Simulation summary

1. InGaCl2Br2 (C2/m): rev-vdW-DF2 cell volume per atom 26.9 Å³ per atom
2. Hf2ZrGeO8 (P2/m), -1% biaxial strain in the (001) plane: r2SCAN meta-GGA cell volume per atom 11.7 Å³ per atom
3. ordered Si<sub>0.5</sub>Ge<sub>0.5</sub> (P-6m2, #187), -1% biaxial strain parallel to (10-10): MS2 cell volume per atom 21.1 Å³ per atom
4. CdMnTe<sub>2</sub> (R3m, #160): SevenNet-l3i5 (machine-learned potential) (remark: not the ground state) cell volume per atom 34.1 Å³ per atom
5. ordered PbZr<sub>0.6</sub>Ti<sub>0.4</sub>O<sub>3</sub> (R3m, #160): MACE-MPA-0 (machine-learned potential) cell volume per atom 14.4 Å³ per atom
6. HfVO<sub>4</sub> (Pc, #7), (001)-layered antiferromagnetic order: DFT (PBEsol) cell volume per atom 10.4 Å³ per atom
7. Zn<sub>3</sub>S<sub>2</sub>Se (P3m1, #156), P3m1 configuration, 17% heteroatomic pairs: PET-OMat-S (machine-learned potential) cell volume per atom 21.3 Å³ per atom
8. TiNbCu<sub>2</sub> (Pmm2, #25), under an applied pressure of 2 GPa: DFT (PBE) cell volume per atom 14.7 Å³ per atom